underdense amorphous InGaZnO4 of density 4.75 g/cm³, O atom (bonded to 1 In, 1 Ga and 1 Zn; 2.19 Å from the defect) at an O vacancy holding one H (charge -1; as H on metal; the missing O was bonded to 1 Ga and 3 Zn; nearest metals Ga at 1.7 Å, Zn at 1.8 Å, Zn at 2.1 Å, Ga at 3.7 Å and In at 3.7 Å) / LAK on r²SCAN geometries (remark: such values missed their lab check; a learned potential made the glass; it may ionize in a larger cell; metals trap two of the electrons, and in HSE06 such forms are almost never as stable as charge +1) / quadrupole coupling C_Q of ¹⁷O 4.43 MHz